{"compound": "Ba3Ti2GeO9", "space_group": "C2", "method": "r2SCAN", "volume [Å³/atom]": 13}
{"compound": "Br₂O (bromine(I) oxide)", "space_group": "I4₁/amd", "method": "r2SCAN+D4", "volume [Å³/atom]": 24}
{"compound": "CsTeO₂F", "space_group": "Cm", "method": "r2SCAN", "volume [Å³/atom]": 21}
{"compound": "RbNaBaH₄", "space_group": "I4mm", "method": "r2SCAN", "volume [Å³/atom]": 19}
{"compound": "NaHoTi2O6", "space_group": "Pbcm", "method": "r2SCAN", "volume [Å³/atom]": 11}
{"compound": "NaPdSb", "space_group": "Cmcm", "method": "r2SCAN", "volume [Å³/atom]": 22}
{"compound": "Nb₂In₇C", "space_group": "P3̄m1", "method": "PBEsol", "volume [Å³/atom]": 21}
{"compound": "Cs₃K₂AuSb₂", "space_group": "P6₃/mmc", "method": "r2SCAN+rVV10", "volume [Å³/atom]": 44}